First-principles data

| Crystal | Functional | Remark | Result |
|---|---|---|---|
| gas-phase reaction [In(NH2)3]2 → 2 In(NH2)3 | ωB97M-V//PBE0-D3(BJ) | not checked against measurements | dissociation enthalpy ΔH at 298 K 192.1 kJ mol⁻¹; ΔG (298 K, 1 bar) 141 kJ mol⁻¹; ΔG (500 K, 1 bar) 102 kJ mol⁻¹; ΔG (700 K, 1 bar) 62 kJ mol⁻¹ |
| gas-phase reaction [Y(SiMe3)3]2 → 2 Y(SiMe3)3 | r2SCAN-D4//PBE0-D3(BJ) | not checked against measurements | dissociation enthalpy ΔH at 298 K 376.6 kJ mol⁻¹ |
| gas-phase reaction Ti2Cl8 → 2 TiCl4 | r2SCAN-D4//PBE0-D3(BJ) | not checked against measurements | ΔH$_{diss}$ at 298 K 8.4 kJ mol⁻¹ |
| gas-phase reaction [SrCl2]2 → 2 SrCl2 | ωB97M-V//PBE0-D3(BJ) | not checked against measurements | dissociation enthalpy ΔH at 298 K 236.5 kJ mol⁻¹; ΔG (298 K, 1 bar) 184 kJ mol⁻¹; ΔG (500 K, 1 bar) 148 kJ mol⁻¹; ΔG (700 K, 1 bar) 112 kJ mol⁻¹ |
| the gas-phase reaction Mo2I8 → 2 MoI4 | r2SCAN-D4//PBE0-D3(BJ) | not checked against measurements; a ground state's spin is unsure | ΔH$_{diss}$ at 298 K 23.9 kJ mol⁻¹ |
| gas-phase reaction [ZrMe4]2 → 2 ZrMe4 | PBE0-D3(BJ) | not checked against measurements | dissociation enthalpy ΔH at 298 K 41.2 kJ mol⁻¹; entropy of reaction at 298 K and 1 bar 196 J/(mol K) |
| gas-phase reaction [GaMe2(SMe)]2 → 2 GaMe2(SMe) | r2SCAN-D4//PBE0-D3(BJ) | not checked against measurements | dissociation enthalpy ΔH at 298 K 140.9 kJ mol⁻¹ |
| gas-phase reaction [Li(NEtMe)]2 → 2 Li(NEtMe) | PBE0-D3(BJ) | not checked against measurements | dissociation enthalpy ΔH at 298 K 229.8 kJ mol⁻¹; entropy of reaction at 298 K and 1 bar 183 J/(mol K) |
| gas-phase reaction [ZnMeEt]2 → 2 ZnMeEt | ωB97M-V//PBE0-D3(BJ) | not checked against measurements; the dimer is a loose pair | dissociation enthalpy ΔH at 298 K 19.2 kJ mol⁻¹; ΔG (298 K, 1 bar) -32 kJ mol⁻¹; ΔG (500 K, 1 bar) -71 kJ mol⁻¹; ΔG (700 K, 1 bar) -109 kJ mol⁻¹ |
| gas-phase reaction [B(NEtMe)3]2 → 2 B(NEtMe)3 | ωB97M(2)//PBE0-D3(BJ) | not checked against measurements; a species has a lower, rearranged form; the dimer is a loose pair | dissociation enthalpy ΔH at 298 K 25.9 kJ mol⁻¹ |
| gas-phase reaction Sc2Cl6 → 2 ScCl3 | rev-vdW-DF2//PBE0-D3(BJ) | not checked against measurements | ΔH$_{diss}$ at 298 K 187.7 kJ mol⁻¹ |
| gas-phase reaction [V(SH)4]2 → 2 V(SH)4 | PBE0-D3(BJ) | not checked against measurements; a ground state's spin is unsure | dissociation enthalpy ΔH at 298 K 96.4 kJ mol⁻¹; entropy of reaction at 298 K and 1 bar 213 J/(mol K) |
| gas-phase reaction [Ti(SH)4]2 → 2 Ti(SH)4 | r2SCAN-D4//PBE0-D3(BJ) | not checked against measurements | dissociation enthalpy ΔH at 298 K 73.1 kJ mol⁻¹ |
| the gas-phase reaction Mo2Cl10 → 2 MoCl5 | PBE0-D3(BJ) | not checked against measurements; a ground state's spin is unsure | ΔH$_{diss}$ at 298 K 57.4 kJ mol⁻¹; entropy of reaction at 298 K and 1 bar 194 J/(mol K) |
| the gas-phase reaction [Cd(OiPr)2]2 → 2 Cd(OiPr)2 | ωB97M-V//PBE0-D3(BJ) | not checked against measurements | dissociation enthalpy ΔH at 298 K 165.0 kJ mol⁻¹; ΔG (298 K, 1 bar) 108 kJ mol⁻¹; ΔG (500 K, 1 bar) 66 kJ mol⁻¹; ΔG (700 K, 1 bar) 24 kJ mol⁻¹ |
| gas-phase reaction [WO2Cl2]2 → 2 WO2Cl2 | r2SCAN-D4//PBE0-D3(BJ) | not checked against measurements | dissociation enthalpy ΔH at 298 K 69.0 kJ mol⁻¹ |